GLLB-SC predicts that Hf1 O4 Ti1 [No. 65] (+0.8% (001) biaxial strain) has an electron effective mass of 1.20 electron masses.

r²SCAN+D3(BJ) gives K1 Li1 Te1 [No. 129] an electron effective mass of 0.27 electron masses.

PBEsol predicts that Ge1 Hf1 O8 Si2 [No. 82] has an electron effective mass of 0.42 electron masses.

vdW-DF gives rutile titania [No. 136] (+5.4% shear, axes [110] and [001]) (remark: doubtful) an electron effective mass of 0.91 electron masses. In the lab, unstrained TiO2 (anatase, I41/amd) shows an electron mass of 1 m_e (single crystal).

PBE gives Ba1 O1 S1 Sr1 [No. 123] (remark: doubtful) an electron effective mass of 0.43 electron masses.

r²SCAN predicts that MgSc2Se4 [Fd-3m] (on the lattice of MgSc2S4) has an electron effective mass of 0.45 electron masses.

revPBE predicts that beryllium sulphate [No. 216] has an electron effective mass of 0.45 electron masses.

PBE gives tetragonal lead titanium oxide [No. 99] (uniaxially strained by -0.8% along [110]) (remark: doubtful) an electron effective mass of 0.86 electron masses.

PBE gives TaNbO5 [Pmm2] an electron effective mass of 0.68 electron masses.

GFN1-xTB (tight binding) predicts that Mo1 S4 W1 [No. 187] (-0.8% (0001) biaxial strain) (remark: doubtful: it relaxed to a cell whose proportions differ from the given one's by over 8%) has an electron effective mass of 0.90 electron masses.

PBE predicts that cubic perovskite caesium cadmium fluoride has an electron effective mass of 0.41 electron masses.

r²SCAN predicts that Cd2 Mg1 O6 Zn3 [No. 8] has an electron effective mass of 0.18 electron masses.

r²SCAN predicts that orthorhombic magnesium germanium nitride has an electron effective mass of 0.26 electron masses.

PBEsol predicts that boron monoarsenide [No. 216] (keeping the BP lattice) has an electron effective mass of 0.28 electron masses.

revPBE gives ZrTi3O8 [Pmmm] (remark: doubtful) an electron effective mass of 0.99 electron masses.

GLLB-SC gives GaAlN2 [P3m1] (+1.5% biaxial strain in the (0001) plane) an electron effective mass of 0.26 electron masses.

LDA gives In1 La1 O4 Sr1 [No. 107] an electron effective mass of 0.73 electron masses.

r²SCAN predicts that Al4 S3 Se1 [No. 187] has an electron effective mass of 0.53 electron masses.

PBEsol gives SnGe4C [P21] an electron effective mass of 0.07 electron masses.

PBE+D3(BJ) predicts that B1 Ga1 P2 [No. 156] (-1.6% (0001) biaxial strain) (remark: doubtful: the gap is so narrow that the bands may be inverted) has an electron effective mass of 0.31 electron masses.

RPBE predicts that C1 Cd1 S1 Si1 [No. 156] has an electron effective mass of 0.17 electron masses.

PBE gives Na4SnO4 [P-1] (+2% uniaxial strain along [001]) an electron effective mass of 0.39 electron masses.

PBEsol gives Hf2ZrTiO8 [Pm] (+1.5% biaxial strain in the (010) plane) (remark: doubtful) an electron effective mass of 3.64 electron masses.

PBEsol predicts that Y2InAlN4 [P3m1] has an electron effective mass of 0.17 electron masses.

PBEsol gives Ge1 Hf1 O7 Y2 [No. 8] an electron effective mass of 0.47 electron masses.

PBEsol predicts that Ag1 Li1 O6 Ta2 [No. 155] (+3% (0001) biaxial strain) (remark: doubtful) has an electron effective mass of 0.58 electron masses.

PBEsol predicts that an isolated sheet of Na1 Sb1 Se1 Te1 (+2.4% uniaxial strain along the shortest lattice vector, other dimensions fixed) has an electron effective mass of 0.09 electron masses.

PBE gives Hf5 N8 Sn1 [No. 166] (-3% (0001) biaxial strain) an electron effective mass of 0.31 electron masses.

PBE gives Hf2 O6 Rb1 Sc1 [No. 38] (pressurized to 2.5 GPa) (remark: doubtful) an electron effective mass of 1.90 electron masses.

LDA predicts that Hf3 N8 Si3 [No. 44] has an electron effective mass of 0.83 electron masses.

MS2 predicts that orthorhombic germanium monoselenide has an electron effective mass of 0.23 electron masses.

r²SCAN gives N8 Pb1 Si5 [No. 6] an electron effective mass of 0.57 electron masses.